Calculated properties

[optB88-vdW//r²SCAN+rVV10] a-SiO2 (4.1 OH/nm²), reaction [C2H3O2]* + Ru(C6H6)(chd) → [C2H3O2]Ru(C6H6)* + chd (Ru(C6H6)(chd) = (benzene)(1,3-cyclohexadiene)ruthenium) at a full inhibitor layer of acetic acid (bound by AcOH + OH* → C2H3O2* + H2O; 3.4 per nm²), in-plane cell area 1.45 nm² (remark: not checked against measurements; from a constrained structure, not a true saddle; one patch of a glass that a learned potential made; the products lie above the transition state; the slab has a lower form): transition-state energy (relative to the separated reactants) = 1.94 eV